DFT results

Crystal, Symmetry, System, Functional, Remark, Result
hexagonal La2O3, P-3m1, Bi on La's site, DFT (r2SCAN), this charge state isn't settled, QTAIM charge of the Bi atom with the defect in the +2 charge state 2.49 e
a-HfO₂ with 6.7 F/nm², -, "ligand transfer F* + Si(CH3)4 → CH3* + SiF(CH3)3, which hands CH3 to a top Hf atom (originally bonded to 5 F and 1 O), 1.19 nm² cell", transition-state theory on ωB97M-V//r²SCAN+rVV10, "r2SCAN+rVV10 missed its lab check on barriers; one patch of a glass that a learned potential made; the surface is metastable, as it has a lower form", log10(k/s⁻¹) from the adsorbed state at 150 °C -11.2; log10(k/s⁻¹) from the adsorbed state at 250 °C -6.9; log10(k/s⁻¹) from the adsorbed state at 350 °C -3.9